Sr2WAgO6 (space group C2/m), +3.6% uniaxial strain along [001]
functional: r2SCAN
density of states within about 0.2 eV of the Fermi energy: 0.308 states/eV per atom
energy difference ΔE with respect to the unstrained lattice: 6.776 meV/atom
σ (uniaxial, tension positive): 4.578 GPa

BaCuAsF (space group P4/nmm)
functional: r²SCAN+D3(BJ)-ATM
density of states within about 0.2 eV of the Fermi energy: 0.341 states/eV per atom

HfFePd6 (space group P4/mmm), -1.6% biaxial strain in the (001) plane
functional: HSE06
density of states within about 0.2 eV of the Fermi energy: 0.201 states/eV per atom
spin polarisation near the Fermi level: -0.52 %
maximum local spin moment: 3.901 μ_B

Co4Fe2PtNi3 (space group P4mm)
functional: r2SCAN
density of states within about 0.2 eV of the Fermi energy: 0.719 states/eV per atom
spin polarisation near the Fermi level: -62.33 %
maximum local spin moment: 3.025 μ_B

cubic BaFeO3 (space group Pm-3m)
functional: TPSS
density of states within about 0.2 eV of the Fermi energy: 0.231 states/eV per atom
spin polarisation near the Fermi level: -15.58 %
maximum local spin moment: 2.933 μ_B

V3Cr2 (space group R-3m), on the lattice of V3Mo2
functional: LDA
density of states within about 0.2 eV of the Fermi energy: 1.180 states/eV per atom

La2PdSb2 (space group P63/mmc), at 1.5 GPa
functional: TASK
density of states within about 0.2 eV of the Fermi energy: 0.111 states/eV per atom

Ag4InGa5 (space group Cm), on the lattice of Pd4InGa5
functional: PBEsol
density of states within about 0.2 eV of the Fermi energy: 0.310 states/eV per atom

Sc4Pt2PdNi (space group R-3m)
functional: PBEsol
density of states within about 0.2 eV of the Fermi energy: 0.667 states/eV per atom

CrV2MoN4 (space group P-3m1), +1% biaxial strain in the (0001) plane
functional: r2SCAN
density of states within about 0.2 eV of the Fermi energy: 0.365 states/eV per atom
energy difference ΔE with respect to the unstrained lattice: 3.898 meV/atom
average of the two in-plane principal stresses (tension taken as positive): 7.264 GPa

Ag4NiIn3 (space group P2/m)
functional: OFR2
density of states within about 0.2 eV of the Fermi energy: 0.339 states/eV per atom

CaCuGa6 (space group P4/mmm), at 5 GPa
functional: PBEsol
density of states within about 0.2 eV of the Fermi energy: 0.225 states/eV per atom

MnPdS2 (space group R-3m)
functional: WC
density of states within about 0.2 eV of the Fermi energy: 0.558 states/eV per atom
avg. Fermi velocity v_F: 3.101 10⁵ m/s
spin polarisation near the Fermi level: 35.73 %
maximum local spin moment: 1.920 μ_B

HfFeRhAl (space group F-43m)
functional: PBEsol
density of states within about 0.2 eV of the Fermi energy: 0.095 states/eV per atom
Hill shear modulus: 110.4 GPa
Young's modulus E in the Hill approximation: 280.4 GPa
C11: 359.0 GPa
C12: 125.7 GPa
C44: 106.4 GPa

Fe7Sn (space group I4/mmm)
functional: HSE06
density of states within about 0.2 eV of the Fermi energy: 0.460 states/eV per atom
spin polarisation near the Fermi level: -48.00 %
maximum local spin moment: 3.035 μ_B

Co3Si (space group P63/mmc), +3% uniaxial strain along [0001]
functional: AM05
density of states within about 0.2 eV of the Fermi energy: 1.205 states/eV per atom

LaCuO3 (space group R-3c), +1% biaxial strain in the (0001) plane
functional: TASK
density of states within about 0.2 eV of the Fermi energy: 0.248 states/eV per atom

CsCl-type UAs
functional: rVV10
density of states within about 0.2 eV of the Fermi energy: 1.393 states/eV per atom
avg. Fermi velocity v_F: 1.518 10⁵ m/s
spin polarisation near the Fermi level: 80.47 %
Hill shear modulus: 28.28 GPa
Young's modulus E in the Hill approximation: 76.99 GPa
C11: 168.2 GPa

SrAu3Ga (space group P4/nmm)
functional: r2SCAN
density of states within about 0.2 eV of the Fermi energy: 0.274 states/eV per atom

IrCoCu2Al6 (space group P3m1), +4.5% shear strain between [0001] and [1-100]
functional: PBEsol
density of states within about 0.2 eV of the Fermi energy: 0.265 states/eV per atom
energy difference ΔE with respect to the unstrained lattice: 7.730 meV/atom
tangential stress: 3.689 GPa

Zr2Ta2NbCo (space group C2/m), +2% uniaxial strain along [001]
functional: r2SCAN
density of states within about 0.2 eV of the Fermi energy: 0.657 states/eV per atom
energy difference ΔE with respect to the unstrained lattice: 3.942 meV/atom
σ (uniaxial, tension positive): 3.343 GPa

Co5Al (space group P-62m), +1% biaxial strain in the (0001) plane
functional: MS-PBEl
density of states within about 0.2 eV of the Fermi energy: 0.796 states/eV per atom
spin polarisation near the Fermi level: -56.24 %
maximum local spin moment: 1.675 μ_B

TaVCN (space group R-3m)
functional: PBEsol
density of states within about 0.2 eV of the Fermi energy: 0.404 states/eV per atom

Hf4ZrRh (space group P4/mmm), +1% uniaxial strain along [001]
functional: LDA
density of states within about 0.2 eV of the Fermi energy: 1.039 states/eV per atom